DFT-HSE06 gives ordered MoGe0.5Si1.5 (P4mm, No. 99) a density of states within about 0.2 eV of the Fermi level of 0.049 states/eV per atom.